DFT results

We ran DFT-r2SCAN on orthorhombic RbNpWO6 in Imma, #74 and found that its magnetic moment is 0.22 μB/atom.
When tetragonal Y5Au2In in I4/mcm, #140 is calculated with DFT-r2SCAN, the magnetic moment is 0.07 μB/atom.
We ran DFT-r2SCAN on tetragonal MnAuAsO in P4/nmm, #129 and found that its magnetic moment is 0.00 μB/atom.
We ran r2SCAN+rVV10 on Ba3TlBr in P21/m and found that its magnetic moment is 0.09 μB/atom.